First-principles data

InN(10-10) surface without adsorbates, reaction Ga(CH3)3(g) → Ga(CH3)2* + CH3* (dissociative adsorption; Ga(CH3)2 goes to the N atom and CH3 to the In atom) at two bonded surface atoms (bare In and bare N), 1.61 nm² cell; r2SCAN+rVV10; Ga-N bond length of the newly formed bond in the product: 1.88 angstrom; C-In bond length of the newly formed bond in the product: 2.17 angstrom